When TeO2 in Fdd2 (+1.5% shear strain between [100] and [010]) is calculated with hybrid DFT (HSE06), the calculated band gap is 4.4 eV. Experiment gives unstrained TeO2 (α, P41212) an optical gap of 3.75 eV.
When HfTiB4 in P6/mmm (1 + 1 superlattice) is calculated with hybrid DFT (HSE06), the average volume per atom is 9 A^3/atom.
We ran DFT (PBEsol) on Rb$_2$AuBr$_3$Cl in Amm2 and found that its average volume per atom is 35 A^3/atom.
When Hf$_2$InN in R$\bar{3}$m is calculated with DFT (r2SCAN) (remark: without LO-TO splitting), the highest phonon wavenumber at q = 0 (without LO–TO splitting) is 525 cm⁻¹.